Computed values

DFT (r2SCAN) run on Ir2Ni (Immm, orthorhombic) finished: volume = 13 Å³/atom
DFT (r2SCAN) run on Cu4SiSr (Cmmm, orthorhombic), (110) slab (remark: on the SrCu side of (110), with the saddle 0.02 eV below the gas) finished: barrier to splitting gaseous NH3 in r2SCAN = 0.00 eV
DFT (PBEsol) run on GaPdSc (Pnma, orthorhombic) finished: bulk modulus = 115 GPa
DFT (r2SCAN) run on MnMo4Ta5 (C2/m, monoclinic), (510) slab, slab: large finished: adsorption energy of NH3 by r2SCAN = -1.06 eV, adsorption energy of H2O less that of NH3 by r2SCAN = 0.341 eV
r2SCAN+rVV10 run on Zr4C2O (C2/m) finished: density = 6.66 g/cm³, energy above competing phases = 55 meV/atom, cohesive energy = 7.49 eV/atom, states at Fermi level = 0.35 per eV per atom
r2SCANh run on Ag8Ga7O16Sb (P1, triclinic) finished: volume = 14 Å³/atom
DFT (r2SCAN) run on Ca3Ga3NbO14Si2 (P321, trigonal), (10-10) slab finished: surface energy = 1.0 J/m2
r2SCAN+rVV10 run on BBr5Pr4 (C2/m, monoclinic) finished: formation energy = -1.6 eV/atom
DFT (r2SCAN) run on BeNi7Si16 (Fm-3m, cubic) finished: formation energy = -0.3 eV/atom
DFT (r2SCAN) run on Y4C3 (Pm-3m), no spin finished: computed band gap = 0.0 eV
r2SCAN+rVV10 run on BF7Sn2 (P2_1/c, monoclinic) finished: bulk modulus = 19 GPa
RPBE run on Nb3Ni2Si (Fd-3m, cubic) (remark: +1.76 eV and +2.39 eV on other faces) finished: adsorption energy of H less that of CO by RPBE = 2.37 eV
DFT (r2SCAN) run on Ti5Cu (Cmmm) finished: volume = 16 Å³/atom
r2SCAN+rVV10 run on AlBiO6Te (P-31c, trigonal), (0001) slab finished: surface energy = 1.0 J/m2
DFT (r2SCAN) run on ordered PbZr0.5Ti0.5O3 (P4mm, tetragonal) finished: shear modulus = 47 GPa, Young's modulus = 123 GPa; vs measured: PbZr0.5Ti0.5O3 (alloy): shear modulus 30 GPa (ceramic, sample possibly porous)
HSE06 with spin-orbit coupling where it matters, over all directions run on normal spinel Ga2MgO4 finished: mean electron effective mass = 0.31 m_e